CuAlTi₂O₆ [R3, #146], under biaxial strain of -2.25% in the (0001) plane
functional: GGA-PBEsol
softest optical mode frequency at q = 0 (negative if unstable): 109.3 cm-1

LiCuAl₂ [Fm3̄m, #225]
functional: GGA-PBEsol
cell volume per atom: 13.4 Å³ per atom

GaB₃N₃As [Cm, #8]
functional: BLYP
remark: doubtful
directional harmonic mean hole mass ⟨1/m_h*⟩⁻¹: 0.404 m_0

La₅Si₃ [I4/mcm, #140]
functional: MACE-MPA-0 (machine-learned potential)
ΔH_f: -0.61 eV atom⁻¹